DFT-r2SCAN gives a Sb_{Si}-Au_{Si} pair in elemental silicon-I (net spin 2 μB at charge 0 and 1 μB at charge -1) (remark: the spin is unsure; from an extrapolated curve; such barriers missed their lab check, and real ones can be far lower) a Marcus capture barrier (hole capture at charge -1) of 0.38 eV.

DD-r²SCAN gives Si on C's site next to interstitial O in 4H-SiC (P63mc) (on the quasi-cubic site of C, net spin 0 μB at charge +2 and 1 μB at charge +1, in a metastable form at charge +2) (remark: one charge is never the lowest (negative U); other motions may carry the capture; such barriers missed their lab check, and real ones can be far lower) a Marcus capture barrier (electron capture at charge +2) of 0.11 eV.

DD-r²SCAN predicts that the C_{O} defect in m-zirconium(IV) oxide (on the O site with 4 Zr neighbours at a mean 2.21 Å, net spin 1 μB at charge -1 and 0 μB at charge -2) (remark: one charge is never the lowest (negative U); the host also self-traps holes; such barriers missed their lab check, and real ones can be far lower) has a Marcus capture barrier (hole capture at charge -2) of 1.38 eV.

DFT-r2SCAN gives a H_{i}-C_{O} pair in bixbyite diindium trioxide (Ia-3, cubic) (net spin 0 μB at charge +3 and 1 μB at charge +2, in a metastable form at charge +3) (remark: it has rearranged away from the named sites; one charge is never the lowest (negative U); the host also self-traps holes; from an extrapolated curve; such barriers missed their lab check, and real ones can be far lower) a Marcus capture barrier (hole capture at charge +2) of 0.06 eV.